{"compound": "4H-SiC", "system": "Pt replacing C (PtC), on the 2a site with 4 Si neighbours at a mean 1.89 Å", "method": "HSE06", "distance from the Pt atom to its nearest neighbour, Si (charge -1) [Å]": 2.22, "displacement of the Pt atom from the lattice site (charge -1) [Å]": 0.42}
{"compound": "Si-I", "system": "Pt in an interstitial position (Pt_i)", "method": "HSE06", "distance from the Pt atom to its nearest neighbour, Si (charge 0) [Å]": 2.38}